Calculated properties

Calculations on Ti at the interface of a Σ13 (320)[001] symmetric tilt bicrystal of fcc Cu (occupying Cu lattice sites, 4.34 solutes per nm²) with DFT-r2SCAN yield a shortest Ti-Cu distance of 2.68 Å, a Bader charge of the Ti solute of 1.44 e and an expansion normal to the boundary, relative to the clean one of 0.13 Å.
Calculations on Ti substituting for Al at the (211) twin boundary in θ-CuAl2 (solute coverage 2.71 atoms/nm²) with DFT-r2SCAN (remark: may include another fault beside the boundary; the solute changed the boundary's structure) yield a shortest Ti-Cu distance of 2.66 Å, a shortest Ti-Al distance of 2.69 Å, a Bader charge of the Ti solute of 1.23 e and an expansion normal to the boundary, relative to the clean one of 0.01 Å.